Calculated properties

SG4 gives PtRh2CoAl4 in C2/m (remark: doubtful: the cells may differ in a second way, such as a distortion that only some of them made, so their differences needn't come from the stated change) a near-Fermi-level density of states (DOS, window half-width ≈ 0.4 eV) of 0.347 states/eV per atom. optB88-vdW gives V_Sn^{×} (site 7 of 7) in Sn7Ge4Si in P3m1 (supercell of 36 atoms) a near-Fermi-level density of states (DOS, window half-width ≈ 0.4 eV) of 0.329 states/eV per atom. HISS gives V_Rh^{×} (11-fold site) in Rh3Al4 in R-3m (supercell of 28 atoms) a near-Fermi-level density of states (DOS, window half-width ≈ 0.4 eV) of 0.275 states/eV per atom. DFT (PBEsol) predicts that ZrU3S4Se4 in Pm has a near-Fermi-level density of states (DOS, window half-width ≈ 0.4 eV) of 1.514 states/eV per atom, a degree of spin polarisation around EF of 90.56 %, a max. atomic spin moment ms of 1.770 μB and a formation energy referenced to the Pnma phases of USSe and ZrSSe of 27.16 meV atom⁻¹. DFT-LDA predicts that Zn_Ag^{×} in Zr4AgZn in P4/mmm (supercell of 24 atoms) has a near-Fermi-level density of states (DOS, window half-width ≈ 0.4 eV) of 0.885 states/eV per atom. r2SCAN+SOC predicts that Ir_Ru (site 2 of 3) in La2Ru3CoGa4 in C222 (substituted fraction x = 1/9) (remark: doubtful: the average over energy may be far from the value at the Fermi level itself, and can even change the other way) has a near-Fermi-level density of states (DOS, window half-width ≈ 0.4 eV) of 0.599 states/eV per atom. r2SCAN meta-GGA gives Ni3Sb in I4/mmm a near-Fermi-level density of states (DOS, window half-width ≈ 0.4 eV) of 0.750 states/eV per atom. r2SCAN+SOC gives Au_Zn in MgHfZn2 in Fm-3m (substituted fraction x = 1/16) a near-Fermi-level density of states (DOS, window half-width ≈ 0.4 eV) of 0.299 states/eV per atom. DFT (PBEsol) gives V_Pt^{×} (next to 5 Cu, 1 Ni and 6 Pt) in Pt3NiCu4 in Amm2 (supercell of 32 atoms) a near-Fermi-level density of states (DOS, window half-width ≈ 0.4 eV) of 0.968 states/eV per atom, a degree of spin polarisation around EF of -5.12 %, a M_tot per cell of 0.726 μB and a max. atomic spin moment ms of 0.224 μB. HSE12s predicts that RuCu8 in I4/mmm has a near-Fermi-level density of states (DOS, window half-width ≈ 0.4 eV) of 0.391 states/eV per atom. r2SCAN+SOC gives In_Sn (7-fold site) in Pt3Sn2 in Cmcm (substituted fraction x = 1/12) a near-Fermi-level density of states (DOS, window half-width ≈ 0.4 eV) of 0.388 states/eV per atom. HISS gives TaRhP in Pnma a near-Fermi-level density of states (DOS, window half-width ≈ 0.4 eV) of 0.399 states/eV per atom. vdW-DF3-opt2 predicts that H_i^{×} in ZrTa2AlC2 in P63/mmc (supercell of 48 atoms) (remark: doubtful: the average over energy may be far from the value at the Fermi level itself, and can even change the other way) has a near-Fermi-level density of states (DOS, window half-width ≈ 0.4 eV) of 0.282 states/eV per atom. r2SCAN meta-GGA predicts that Ti substituting for Zr in Zr6PtPd in Pm-3 (1 in 24) has a near-Fermi-level density of states (DOS, window half-width ≈ 0.4 eV) of 1.065 states/eV per atom. HISS gives Al_Y^{×} in YSc2RhAl3Si2 in Amm2 (supercell of 36 atoms) a near-Fermi-level density of states (DOS, window half-width ≈ 0.4 eV) of 0.231 states/eV per atom. rMS-RPBEl predicts that Zr_Ca in Ca2IrPt3Si4 in C222 (substituted fraction x = 1/6) has a near-Fermi-level density of states (DOS, window half-width ≈ 0.4 eV) of 0.362 states/eV per atom. DFT (PBEsol) predicts that V_Ba^{×} (site 1 of 3) in Ba7Au2In2 in C2/m (supercell of 33 atoms) (remark: doubtful: the average over energy may be far from the value at the Fermi level itself, and can even change the other way) has a near-Fermi-level density of states (DOS, window half-width ≈ 0.4 eV) of 1.007 states/eV per atom. DFT-LDA predicts that As_Te in Hf3S3Se2Te in P3m1 (substituted fraction x = 1/4) has a near-Fermi-level density of states (DOS, window half-width ≈ 0.4 eV) of 0.172 states/eV per atom. DFT-LDA gives a neutral V-on-W antisite (next to 3 S and 3 Se) in WVS2Se2 in P3m1 (36-atom cell) a near-Fermi-level density of states (DOS, window half-width ≈ 0.4 eV) of 0.465 states/eV per atom, a degree of spin polarisation around EF of -9.03 %, a M_tot per cell of 4.053 μB and a max. atomic spin moment ms of 0.733 μB. HSE06 hybrid DFT predicts that V_Ti^{×} in CoTi2Si2 in P4/mbm (supercell of 30 atoms) has a near-Fermi-level density of states (DOS, window half-width ≈ 0.4 eV) of 0.304 states/eV per atom. r2SCAN-L gives H_i^{×} in Ag2SnSb in P21/m (supercell of 32 atoms) a near-Fermi-level density of states (DOS, window half-width ≈ 0.4 eV) of 0.362 states/eV per atom. r2SCAN+rVV10 gives Zr_Ti (8-fold site) in Ti4WRu3 in P4/mmm (substituted fraction x = 1/16) a near-Fermi-level density of states (DOS, window half-width ≈ 0.4 eV) of 0.520 states/eV per atom. r2SCAN meta-GGA predicts that Zr6Ti10PN15 in C222 has a near-Fermi-level density of states (DOS, window half-width ≈ 0.4 eV) of 0.419 states/eV per atom. DFT-LDA predicts that V_Ga^{×} (site 1 of 3) in Ba2Ga3Si in P-6m2 (supercell of 24 atoms) has a near-Fermi-level density of states (DOS, window half-width ≈ 0.4 eV) of 0.560 states/eV per atom.